1. [Zn(C₆H₅O₇)(OH)(H₂O)]²⁻ in aqueous solution, distorted trigonal bipyramidal, singlet, ligand bound by 1 alcohol OH and 2 carboxyl O, protonated at coordinated alcohol O; ligand, in any protonation state: citrate: ωB97M-V/SMD//B3LYP-D4 with no outer waters min. WBI, Zn–O(ligand carboxyl) 0.13, maximum bond order (Wiberg) between Zn and a coordinated carboxyl O 0.14, Wiberg bond order from Zn to the ligand's alcohol OH 0.08, Zn-OH bond order (Wiberg) 0.25, Zn–OH2 Wiberg bond index 0.08
2. aqueous [Zn(C2O4)(OH)(H2O)2]⁻, distorted trigonal bipyramidal, singlet, ligand bound by 2 carboxyl O; ligand, in any protonation state: oxalate: ωB97M-V/SMD//B3LYP-D4 with no outer waters min. WBI, Zn–O(ligand carboxyl) 0.11, maximum bond order (Wiberg) between Zn and a coordinated carboxyl O 0.14, Zn-OH bond order (Wiberg) 0.25, min. Zn–O(aqua) Wiberg bond order (WBO) 0.08, max Wiberg BO for Zn–aqua bonds 0.10
3. aqueous [Zn(C10H12N2O8)]²⁻, distorted octahedral, singlet, ligand bound by 2 amine N and 4 carboxyl O; ligand, in any protonation state: ethylenediaminetetraacetate: ωB97M-V/SMD//B3LYP-D4 with no outer waters min. WBI, Zn–O(ligand carboxyl) 0.11, maximum bond order (Wiberg) between Zn and a coordinated carboxyl O 0.13, WBI of the Zn–N bond to the ligand's amino group 0.09